Task: estimate the r2SCAN meta-GGA result for PbTcO$_4$Cl (space group Pmn2$_1$, #31).
Answer: m*$_{DOS}$ (electrons) 9.4 m_e, conduction-band effective DOS at room temperature 7.3e+20 cm⁻³, E$_{CB2}$ − E$_{CB1}$ 0.00 eV, hole mass 3.2 m_e, valence band DOS mass 4.2 m_e and effective DOS N$_v$ (T = 300 K) 2.1e+20 cm⁻³

Task: estimate the r²SCAN+rVV10 result for Bi$_3$ScSe$_6$ (space group P2$_1$/m, #11).
Answer: m*$_{DOS}$ (electrons) 0.85 m_e, conduction-band effective DOS at room temperature 2e+19 cm⁻³, E$_{CB2}$ − E$_{CB1}$ 0.31 eV, hole mass 0.95 m_e, valence band DOS mass 1.0 m_e and effective DOS N$_v$ (T = 300 K) 2.6e+19 cm⁻³

Task: estimate the r²SCAN+U result for nickel antimonate (space group P321, #150).
Answer: m*$_{DOS}$ (electrons) 0.19 m_e, conduction-band effective DOS at room temperature 2.1e+18 cm⁻³, energy separation to the next conduction band of the same spin 3.06 eV, opposite-spin CB edge relative to the overall CB minimum 0.02 eV, hole mass 11 m_e and valence band DOS mass 9.1 m_e

Q: What does r²SCAN+rVV10 give for Rb$_2$K$_2$ZnSb$_2$ (space group R$\bar{3}$m, #166)?
A: The m*$_{DOS}$ (electrons) is 0.26 m_e, the conduction-band effective DOS at room temperature is 3.3e+18 cm⁻³, the E$_{CB2}$ − E$_{CB1}$ is 1.31 eV, the hole mass is 2.8 m_e, the valence band DOS mass is 6.5 m_e and the effective DOS N$_v$ (T = 300 K) is 4.1e+20 cm⁻³.

Q: What does r2SCAN meta-GGA give for Sr2CaAlO4F (space group Fmmm)?
A: The m*$_{DOS}$ (electrons) is 0.43 m_e, the conduction-band effective DOS at room temperature is 7.2e+18 cm⁻³, the E$_{CB2}$ − E$_{CB1}$ is 0.70 eV, the hole mass is 2.1 m_e, the valence band DOS mass is 4.6 m_e and the effective DOS N$_v$ (T = 300 K) is 2.5e+20 cm⁻³.

Task: estimate the r2SCAN meta-GGA result for Pt$_3$V$_2$Se$_8$ (space group Pbam, #55).
Answer: m*$_{DOS}$ (electrons) 1.8 m_e, conduction-band effective DOS at room temperature 6.3e+19 cm⁻³, E$_{CB2}$ − E$_{CB1}$ 0.00 eV, hole mass 1.5 m_e, valence band DOS mass 2.6 m_e and effective DOS N$_v$ (T = 300 K) 1.1e+20 cm⁻³

Task: estimate the r2SCAN meta-GGA result for euclase (BeAlSiO$_4$(OH)).
Answer: m*$_{DOS}$ (electrons) 0.48 m_e, conduction-band effective DOS at room temperature 8.3e+18 cm⁻³, E$_{CB2}$ − E$_{CB1}$ 0.62 eV, hole mass 3.3 m_e, valence band DOS mass 8.4 m_e and effective DOS N$_v$ (T = 300 K) 6.1e+20 cm⁻³

Task: estimate the r²SCAN+rVV10 result for FrGdS$_2$ (space group R$\bar{3}$m, #166).
Answer: m*$_{DOS}$ (electrons) 0.99 m_e, conduction-band effective DOS at room temperature 2.5e+19 cm⁻³, energy separation to the next conduction band of the same spin 0.32 eV, hole mass 1.4 m_e, valence band DOS mass 2.9 m_e and effective DOS N$_v$ (T = 300 K) 1.3e+20 cm⁻³